formula & space group & functional & remark & result \\
\hline
Ga2BaSe4 & I4/m, no. 87 & DFT (PBEsol) & - & shear modulus (VRH average) 7.08 GPa; Hill-averaged Young's modulus 19.01 GPa; stiffness matrix element C11 42.20 GPa; stiffness matrix element C12 16.59 GPa; stiffness matrix element C13 2.59 GPa \\
MnFeZnAl3 & I4/mmm & PET-OMat-S (machine-learned potential) & doubtful: it relaxed to a cell whose proportions differ from the given one's by over 8% & shear modulus (VRH average) 40.47 GPa; Hill-averaged Young's modulus 109.4 GPa; stiffness matrix element C11 236.5 GPa; stiffness matrix element C12 71.81 GPa; stiffness matrix element C13 106.0 GPa; stiffness matrix element C33 119.0 GPa \\
In3Tl2P3S3 & Pm, no. 6 & PET-OMat-S (machine-learned potential) & - & shear modulus (VRH average) 15.92 GPa; Hill-averaged Young's modulus 40.75 GPa; highest zone-center phonon frequency of the computed cell 335.8 cm⁻¹; mixing energy relative to In5P3S3 and Tl5P3S3 in the Pmm2 structure 6.250 meV/atom; νH 0.280; longitudinal wave velocity of the polycrystalline aggregate 3.231 km s⁻¹ \\
LuNaTe2 & R-3m, no. 166 & PET-MAD-S 1.6 (machine-learned potential) & - & shear modulus (VRH average) 21.05 GPa; Hill-averaged Young's modulus 52.16 GPa; stiffness matrix element C11 72.73 GPa; stiffness matrix element C12 18.42 GPa; stiffness matrix element C13 18.17 GPa; stiffness matrix element C33 49.59 GPa \\